Q: What does LAK give for Nb3Se4 (#176) (DFT-r2SCAN optimised crystal structure)?
A: The average Fermi velocity is 2.92 ×10⁵ m/s.